Computed values

| Crystal | Symmetry | Case | Functional | Remark | Result |
|---|---|---|---|---|---|
| BiLaOSe2 | P4/nmm | p-type carriers | HSE06 + spin-orbit coupling | - | 300 K Seebeck coefficient when doped to 1e+18 carriers per cubic centimeter 510 μV/K; 300 K Seebeck coefficient when doped to 1e+19 carriers per cubic centimeter 310 μV/K; 300 K Seebeck coefficient when doped to 1e+20 carriers per cubic centimeter 102 μV/K; 300 K Seebeck coefficient when doped to 1e+21 carriers per cubic centimeter 54 μV/K |
| Suzuki-type Li6MgBr8 | Fm-3m | holes | HSE06 + spin-orbit coupling | - | 300 K Seebeck coefficient when doped to 1e+18 carriers per cubic centimeter 652 μV/K; 300 K Seebeck coefficient when doped to 1e+19 carriers per cubic centimeter 454 μV/K; 300 K Seebeck coefficient when doped to 1e+20 carriers per cubic centimeter 261 μV/K; 300 K Seebeck coefficient when doped to 1e+21 carriers per cubic centimeter 98 μV/K |
| LiYB4H16 | P-42m | n-type conduction | r2SCAN + spin-orbit coupling | - | 300 K Seebeck coefficient when doped to 1e+18 carriers per cubic centimeter -674 μV/K; 300 K Seebeck coefficient when doped to 1e+19 carriers per cubic centimeter -476 μV/K; 300 K Seebeck coefficient when doped to 1e+20 carriers per cubic centimeter -280 μV/K; 300 K Seebeck coefficient when doped to 1e+21 carriers per cubic centimeter -99 μV/K |
| NaCl-type BaO | - | n-type conduction | HSE06 + spin-orbit coupling | - | 300 K Seebeck coefficient when doped to 1e+18 carriers per cubic centimeter -513 μV/K; 300 K Seebeck coefficient when doped to 1e+19 carriers per cubic centimeter -316 μV/K; 300 K Seebeck coefficient when doped to 1e+20 carriers per cubic centimeter -137 μV/K; 300 K Seebeck coefficient when doped to 1e+21 carriers per cubic centimeter -35 μV/K |
| Mg2Ag2TeO6 | C2/m | n-type conduction | r2SCAN + spin-orbit coupling | - | 300 K Seebeck coefficient when doped to 1e+18 carriers per cubic centimeter -414 μV/K; 300 K Seebeck coefficient when doped to 1e+19 carriers per cubic centimeter -222 μV/K; 300 K Seebeck coefficient when doped to 1e+20 carriers per cubic centimeter -74 μV/K |
| SnMg4Ge | R-3m | n-type conduction | r2SCAN + spin-orbit coupling | The undoped crystal's own electrons and holes change the coefficient by 10 μV/K or more up to 10¹⁹ per cm³ at 300 K, up to 10¹⁹ at 600 K and up to 10²⁰ at 900 K, and the second set's often at heavier doping and lower temperature too. Those values hang on the gap, and on giving electrons and holes the same relaxation time. r2SCAN usually makes a gap too narrow. HSE06 gives these bands a gap of 0.13 eV | 300 K Seebeck coefficient when doped to 1e+18 carriers per cubic centimeter -113 μV/K; 300 K Seebeck coefficient when doped to 1e+19 carriers per cubic centimeter -222 μV/K; 300 K Seebeck coefficient when doped to 1e+20 carriers per cubic centimeter -101 μV/K; 300 K Seebeck coefficient when doped to 1e+21 carriers per cubic centimeter -44 μV/K |
| Sc2CaO4 | Fd-3m | n-type conduction | HSE06 + spin-orbit coupling | - | 300 K Seebeck coefficient when doped to 1e+18 carriers per cubic centimeter -531 μV/K; 300 K Seebeck coefficient when doped to 1e+19 carriers per cubic centimeter -334 μV/K; 300 K Seebeck coefficient when doped to 1e+20 carriers per cubic centimeter -153 μV/K; 300 K Seebeck coefficient when doped to 1e+21 carriers per cubic centimeter -42 μV/K |
| Mg2Si5N8 | Cc | p-type carriers | r2SCAN + spin-orbit coupling | - | 300 K Seebeck coefficient when doped to 1e+18 carriers per cubic centimeter 689 μV/K; 300 K Seebeck coefficient when doped to 1e+19 carriers per cubic centimeter 491 μV/K; 300 K Seebeck coefficient when doped to 1e+20 carriers per cubic centimeter 294 μV/K; 300 K Seebeck coefficient when doped to 1e+21 carriers per cubic centimeter 112 μV/K |
| antifluorite PtK2Cl6 | - | n-type conduction | r2SCAN + spin-orbit coupling | - | 300 K Seebeck coefficient when doped to 1e+18 carriers per cubic centimeter -535 μV/K; 300 K Seebeck coefficient when doped to 1e+19 carriers per cubic centimeter -338 μV/K; 300 K Seebeck coefficient when doped to 1e+20 carriers per cubic centimeter -156 μV/K; 300 K Seebeck coefficient when doped to 1e+21 carriers per cubic centimeter -42 μV/K |
| Ru3Nb2Si2 | R3m | p-type carriers | HSE06 + spin-orbit coupling | - | 300 K Seebeck coefficient when doped to 1e+18 carriers per cubic centimeter 541 μV/K; 300 K Seebeck coefficient when doped to 1e+19 carriers per cubic centimeter 345 μV/K; 300 K Seebeck coefficient when doped to 1e+20 carriers per cubic centimeter 165 μV/K; 300 K Seebeck coefficient when doped to 1e+21 carriers per cubic centimeter 67 μV/K |
| InCuPt2 | P4/mmm | p-type carriers | r2SCAN + spin-orbit coupling | The undoped crystal's own electrons and holes change the coefficient by 10 μV/K or more up to 10²¹ per cm³ at 300 K, up to 10²¹ at 600 K and up to 10²¹ at 900 K, and the second set's often at heavier doping and lower temperature too. Those values hang on the overlap, and on giving electrons and holes the same relaxation time | 300 K Seebeck coefficient when doped to 1e+18 carriers per cubic centimeter 1 μV/K; 300 K Seebeck coefficient when doped to 1e+19 carriers per cubic centimeter 1 μV/K; 300 K Seebeck coefficient when doped to 1e+20 carriers per cubic centimeter 1 μV/K; 300 K Seebeck coefficient when doped to 1e+21 carriers per cubic centimeter 1 μV/K |
| BaCl2·2H2O | P21/c | electrons | HSE06 + spin-orbit coupling | - | 300 K Seebeck coefficient when doped to 1e+18 carriers per cubic centimeter -378 μV/K; 300 K Seebeck coefficient when doped to 1e+19 carriers per cubic centimeter -190 μV/K; 300 K Seebeck coefficient when doped to 1e+20 carriers per cubic centimeter -55 μV/K |
| PdMgTeO6 | P-31c | n-type conduction | r2SCAN + spin-orbit coupling | - | 300 K Seebeck coefficient when doped to 1e+18 carriers per cubic centimeter -742 μV/K; 300 K Seebeck coefficient when doped to 1e+19 carriers per cubic centimeter -544 μV/K; 300 K Seebeck coefficient when doped to 1e+20 carriers per cubic centimeter -347 μV/K; 300 K Seebeck coefficient when doped to 1e+21 carriers per cubic centimeter -159 μV/K |
| AlGaSb2 | P-4m2 | p-type carriers | r2SCAN + spin-orbit coupling | The undoped crystal's own electrons and holes change the coefficient by 10 μV/K or more up to 10¹⁸ per cm³ at 600 K and up to 10¹⁹ at 900 K, and the second set's often at heavier doping and lower temperature too. Those values hang on the gap, and on giving electrons and holes the same relaxation time. r2SCAN usually makes a gap too narrow. HSE06 gives these bands a gap of 0.86 eV | 300 K Seebeck coefficient when doped to 1e+18 carriers per cubic centimeter 410 μV/K; 300 K Seebeck coefficient when doped to 1e+19 carriers per cubic centimeter 220 μV/K; 300 K Seebeck coefficient when doped to 1e+20 carriers per cubic centimeter 77 μV/K; 300 K Seebeck coefficient when doped to 1e+21 carriers per cubic centimeter 28 μV/K |
| Au2SrF8 | I422 | p-type carriers | HSE06 + spin-orbit coupling | The holes are so heavy that they may hop rather than move in bands, which the calculation assumes | 300 K Seebeck coefficient when doped to 1e+18 carriers per cubic centimeter 791 μV/K; 300 K Seebeck coefficient when doped to 1e+19 carriers per cubic centimeter 592 μV/K; 300 K Seebeck coefficient when doped to 1e+20 carriers per cubic centimeter 396 μV/K; 300 K Seebeck coefficient when doped to 1e+21 carriers per cubic centimeter 210 μV/K |
| Tl2TeCl6 | Fm-3m | electrons | r2SCAN + spin-orbit coupling | - | 300 K Seebeck coefficient when doped to 1e+18 carriers per cubic centimeter -560 μV/K; 300 K Seebeck coefficient when doped to 1e+19 carriers per cubic centimeter -364 μV/K; 300 K Seebeck coefficient when doped to 1e+20 carriers per cubic centimeter -179 μV/K; 300 K Seebeck coefficient when doped to 1e+21 carriers per cubic centimeter -57 μV/K |